Computed values

DFT-PBEsol predicts that Al$_{2}$AgRu$_{2}$Ti (space group Cmmm) (on the lattice of TiRu2RhAl2) has an electron-phonon interaction constant lambda of 0.316 and an electron mean free path at 300 K of 7.203 nm.

MS-PBEl gives AlLiTe$_{2}$O$_{8}$ (space group C2/m) an E$_{form}$ of -1.4 eV per atom.

DFT-PBEsol predicts that HfCdCu$_{2}$Se$_{2}$Te$_{2}$ (space group Fmm2) (+0.5% biaxial strain in the (001) plane) (remark: doubtful) has a static dielectric constant of 14.

DFT-r2SCAN predicts that stannite copper cadmium tin sulphide (+2.4% uniaxial strain along [001]) has an a-axis length of 5.531 Å, a unit cell dimension c of 11.14 Å, a density ρ of 4.739 g/cm3, an average nearest-neighbor distance ⟨d$_{NN}$⟩ of 2.360 Å, a shortest Cu–X distance (X in the first shell) of 2.315 Å and a first-shell Cu bond distance (max.) of 2.315 Å. When unstrained Cu2CdSnS4 (stannite, I-42m) is measured, a = 5.586, c = 10.834 Å (300 K). When unstrained Cu2CdSnS4 (tetragonal, I-42m) is measured, the density is 4.75 g/cm³.

DFT-r2SCAN gives ordered CuGa$_{2}$AsSe$_{0.5}$S$_{1.5}$ (space group C2) a V/N of 20 Å³ per atom.

DFT-HSE06 predicts that Zn$_{2}$TiSb (space group P4/mmm) has a density of states within about 0.2 eV of the Fermi energy of 0.473 states/eV per atom.

RS-DDH gives Zr$_{2}$HfSiO$_{8}$ (space group P-42m) (on the lattice of HfZr2TiO8) a theoretical E$_{gap}$ of 5.8 eV.

DFT-r2SCAN gives InMgLiO$_{3}$ (space group Imm2) a V/N of 10 Å³ per atom.

rev-vdW-DF2 gives PtPb$_{4}$S$_{4}$Se (space group R-3m) an E$_{form}$ of -0.5 eV per atom.

DFT-r2SCAN predicts that Y2MnRe3Al4C2 (space group Fmmm) has a density of states within about 0.4 eV of the Fermi energy of 0.430 states/eV per atom, a spin polarization near the Fermi level of -8.93 % and a maximum spin magnetic moment on a single atom of 2.463 μ_B.

PBE0 gives ZnAl2SnO6 (space group P-3m1) (+2.4% biaxial strain in the (0001) plane, other dimensions held) a theoretical min. direct gap of 1.124 eV.

PBEsol+DMFT predicts that Pd$_{4}$W (space group I4/m) has a largest lasting magnetic moment of any d shell in the paramagnetic regime of 0.024 μ_B, a largest instantaneous d-shell magnetic moment of 0.770 μ_B and a quasiparticle mass renormalization of 1.027.

DFT-PBEsol gives palladium (space group R-3m) a lowest optical phonon frequency at Γ (imaginary shown as negative) of 67.68 cm^-1.

PET-OMAD-S (machine-learned potential) predicts that Cu2ZnSnSe4 (space group I-42m) has an elastic tensor component C$_{44}$ of 34.46 GPa, a Poisson's ratio (Hill) of 0.331, a longitudinal wave speed c$_{L}$ in a polycrystal of 4.069 km s⁻¹, a polycrystalline transverse sound velocity of 2.046 km s⁻¹ and a θ$_{D}$ from elastic constants of 241.5 K.

r2SCAN+D4 predicts that SrGaB2O6 (space group R-3) (-0.5% biaxial strain in the (0001) plane) has a density of states within about 0.2 eV of the Fermi energy of 0.699 states/eV per atom, an elastic strain energy of 0.335 meV atom⁻¹ and a mean in-plane normal stress in the tension-positive convention of -1.010 GPa.

DFT-PBEsol predicts that Cu$_{2}$IrHf (space group P4/mmm) has an elastic tensor component C$_{13}$ of 155.2 GPa, an elastic tensor component C$_{33}$ of 224.4 GPa, an elastic tensor component C$_{44}$ of 81.54 GPa, an orientationally averaged unscreened plasma frequency of 4.684 eV, a free-carrier plasma energy in the ab plane of 5.234 eV and an intraband plasma energy for polarisation parallel to the c axis of 3.322 eV.